Calculated properties

With DFT-PBEsol, we obtain for H_i^0 in Al2AsP (space group R3m) (28-atom simulation cell) a maximum host-atom displacement of 0.864 Å. With DFT-PBEsol, we obtain for v_C^0 (site 2 of 2) in CSi3 (space group P3m1) (-0.5% biaxial strain in the (0001) plane, 32-atom supercell) a maximum host-atom displacement of 1.351 Å. Calculations on Ga_i^0 in As2Ga3InSb2 (space group Pm) (32-atom simulation cell) with DFT-PBE yield a maximum host-atom displacement of 0.203 Å. With DFT-PBE, we obtain for a neutral H interstitial in In2GaAl3N6 (space group P3m1) (36-atom cell) a maximum host-atom displacement of 0.260 Å.